At the rev-vdW-DF2 level, one Pd dopant atom occupying a lattice site in the surface plane of FM Co(0001) shows a height of Pd relative to the top atomic plane of the clean surface of 0.25 Å, an off-center displacement of Pd of 0.25 Å, a nearest-neighbor Pd–Co distance of 2.53 Å, a QTAIM charge of Pd of -0.43 e, a Δm_tot of the slab of -1.2 μ_B and a maximum atomic displacement d_max in the host of 0.04 Å. According to rev-vdW-DF2, one Pd atom filling a single Co vacancy 2.1 Å beneath the Al/Co-terminated (110) facet of CoAl has a height of Pd relative to the top atomic plane of the clean surface of -2.10 Å, an off-center displacement of Pd of 0.04 Å, a nearest-neighbor Pd–Al distance of 2.52 Å, a nearest-neighbor Pd–Co distance of 2.78 Å, a QTAIM charge of Pd of -1.84 e and a maximum atomic displacement d_max in the host of 0.16 Å.